First-principles data

gaseous SiH(NHMe), name: hydrido(methylamido)silicon; ωB97M-V//ωB97X-D3(BJ) (remark: more diffuse functions might bind the anion more; the ion is at best metastable); Si 3p character of the added electron's orbital in the geometry-optimised anion 83 %; N 2p character of the added electron's orbital in the geometry-optimised anion 8 %; residual weight of the relaxed anion's extra-electron orbital after projecting out the occupied free-atom shells 7 %; RMS radius of the excess-electron orbital in the relaxed anion 2.4 Å
gaseous SiF2(SMe), name: difluoro(methanethiolato)silicon; ωB97M-V//ωB97X-D3(BJ); Si 3p character of the added electron's orbital in the geometry-optimised anion 36 %; Si 3s character of the added electron's orbital in the geometry-optimised anion 29 %; S 3p character of the added electron's orbital in the geometry-optimised anion 18 %; F 2p character of the added electron's orbital in the geometry-optimised anion 10 %; RMS radius of the excess-electron orbital in the relaxed anion 1.9 Å
gaseous SiHCl, name: chlorosilylene; ωB97M-V//ωB97X-D3(BJ); Si 3p character of the added electron's orbital in the geometry-optimised anion 92 %; Cl 3p character of the added electron's orbital in the geometry-optimised anion 7 %; RMS radius of the excess-electron orbital in the relaxed anion 2.0 Å
gaseous SiBr(NMe2)3, name: bromotris(dimethylamino)silane; ωB97M-V//ωB97X-D3(BJ) (remark: the ion is at best metastable); Si 3p character of the added electron's orbital in the geometry-optimised anion 34 %; Si 3s character of the added electron's orbital in the geometry-optimised anion 20 %; Br 4p character of the added electron's orbital in the geometry-optimised anion 18 %; N 2p character of the added electron's orbital in the geometry-optimised anion 14 %; RMS radius of the excess-electron orbital in the relaxed anion 2.2 Å
gaseous SiMeF, name: fluoro(methyl)silicon; ωB97M-V//ωB97X-D3(BJ); Si 3p character of the added electron's orbital in the geometry-optimised anion 88 %; F 2p character of the added electron's orbital in the geometry-optimised anion 4 %; RMS radius of the excess-electron orbital in the relaxed anion 2.2 Å
gaseous SiMeI, name: iodo(methyl)silicon; ωB97M-V//ωB97X-D3(BJ); Si 3p character of the added electron's orbital in the geometry-optimised anion 88 %; I 5p character of the added electron's orbital in the geometry-optimised anion 7 %; RMS radius of the excess-electron orbital in the relaxed anion 2.0 Å
gaseous SiH2(SMe), name: dihydrido(methanethiolato)silicon; ωB97M-V//ωB97X-D3(BJ); Si 3p character of the added electron's orbital in the geometry-optimised anion 68 %; Si 3s character of the added electron's orbital in the geometry-optimised anion 19 %; H 1s character of the added electron's orbital in the geometry-optimised anion 6 %; RMS radius of the excess-electron orbital in the relaxed anion 1.8 Å
gaseous Si(GeH3)F3, name: trifluoro(germyl)silane; ωB97M-V//ωB97X-D3(BJ); Si 3p character of the added electron's orbital in the geometry-optimised anion 23 %; Si 3s character of the added electron's orbital in the geometry-optimised anion 20 %; Ge 4p character of the added electron's orbital in the geometry-optimised anion 17 %; H 1s character of the added electron's orbital in the geometry-optimised anion 12 %; Ge 4s character of the added electron's orbital in the geometry-optimised anion 10 %; F 2p character of the added electron's orbital in the geometry-optimised anion 8 %
gaseous SiMe2(nBu), name: butyldimethylsilicon; ωB97M-V//ωB97X-D3(BJ); Si 3p character of the added electron's orbital in the geometry-optimised anion 60 %; Si 3s character of the added electron's orbital in the geometry-optimised anion 18 %; H 1s character of the added electron's orbital in the geometry-optimised anion 9 %; C 2p character of the added electron's orbital in the geometry-optimised anion 6 %; RMS radius of the excess-electron orbital in the relaxed anion 2.0 Å
gaseous SiHMe2Cl, name: chlorodimethylsilane; ωB97M-V//ωB97X-D3(BJ) (remark: the ion is at best metastable); Si 3p character of the added electron's orbital in the geometry-optimised anion 50 %; Cl 3p character of the added electron's orbital in the geometry-optimised anion 17 %; Si 3s character of the added electron's orbital in the geometry-optimised anion 16 %; H 1s character of the added electron's orbital in the geometry-optimised anion 11 %; RMS radius of the excess-electron orbital in the relaxed anion 2.0 Å
gaseous SiHClBrI, name: bromochloroiodosilane; ωB97M-V//ωB97X-D3(BJ); Si 3p character of the added electron's orbital in the geometry-optimised anion 26 %; I 5p character of the added electron's orbital in the geometry-optimised anion 24 %; Si 3s character of the added electron's orbital in the geometry-optimised anion 23 %; Br 4p character of the added electron's orbital in the geometry-optimised anion 16 %; Cl 3p character of the added electron's orbital in the geometry-optimised anion 5 %; RMS radius of the excess-electron orbital in the relaxed anion 2.4 Å